We ran r2SCAN+rVV10 on polar orthorhombic Hf0.5Zr0.5O2 (space group 29) with cation-site Ba at 3.12% and compensating O vacancies on 1.56% of the O sublattice (clamped to the polar phase's (001) plane at +2% biaxial strain, in its own lowest orientation, one quasi-random Zr16Hf15BaO63 cell) and found that its mean Bader charge on Ba atoms is 1.54 e, its mean Bader charge on Hf atoms is 2.73 e, its mean Bader charge on Zr atoms is 2.68 e and its mean Bader charge on O atoms is -1.35 e.